Q: What does r2SCAN+rVV10 give for the reaction MoOF4 → MoF4* + O* at a full inhibitor layer of bis(dimethylamino)dimethylsilane (bound by SiMe2(NMe2)2 → SiC4H12N* + C2H6N*; 1.3 per nm²), less one molecule per cell, on clean W(110) surface (simulation cell cross-section 1.48 nm²) (remark: not checked against measurements)?
A: The transition-state energy (relative to the separated reactants) is -4.62 eV, the shift of the transition-state energy by the inhibitor (inhibited less uninhibited surface, each at its best site) is -0.35 eV and the reaction energy (from the separated reactants to the adsorbed products) is -5.49 eV.